DFT results

transition-state theory on rev-vdW-DF2//r²SCAN+rVV10 gives the reaction Ga-N-H* + AlCl3 → Ga-N-AlCl2* + HCl (next cycle's ligand exchange; following N-H* + GaMe3 → N-GaMe2* + CH4 and then N-GaMe2* + NH3 → N-GaMe(NH2)* + CH4 and then N-GaMe(NH2)* + NH3 → N-Ga(NH2)2* + CH4; the grafted Ga is bonded to one N and one NH2 of the surface) on β-Si3N4(0001) with 6.0 NH2 and 6.0 NH per nm² (1.50 nm² cell) (remark: r2SCAN+rVV10 missed its lab check on barriers; a higher saddle may lie on the way; other bonds change too; the products lie above the transition state) a log10 of the rate constant (s⁻¹) for reaction from the adsorbed state at 100 °C of 7.7, a log10 of the rate constant (s⁻¹) for reaction from the adsorbed state at 200 °C of 8.9, a log10 of the rate constant (s⁻¹) for reaction from the adsorbed state at 300 °C of 9.7 and a log10 of the rate constant (s⁻¹) for reaction from the adsorbed state at 400 °C of 10.2.
DFT-LDA predicts that HfO₂ + 12.5 at.% La (cation basis), orthorhombic Pbca, antipolar, with 3.12% of O sites empty to balance the dopant charge (epitaxially strained to the (001) plane of the polar phase at +2% biaxial strain, in its own lowest-energy orientation, single Hf₂₈La₄O₆₂ SQS) (remark: not checked against measurements; the polar phase is strongly distorted) has an energy above the polar Pca2_1 film of -15.9 meV per formula unit.